DFT results

r²SCAN gives MnCoN2 in P-4m2 (1 + 1 superlattice) a DOS within ~0.4 eV of E_F of 0.733 states/eV per atom.
SCAN predicts that MoWSiGe3 in Amm2 (1 + 1 superlattice) has a theoretical band gap of 0.00 eV.
r²SCAN gives AgCoCu4Ta2 in No. 11 (periodic 2/2 multilayer) a DOS within ~0.4 eV of E_F of 0.505 states/eV per atom.
MACE-MPA-0 (machine-learned potential) gives FeGeLa in No. 129 an average volume per atom of 20.7 Å³ per atom.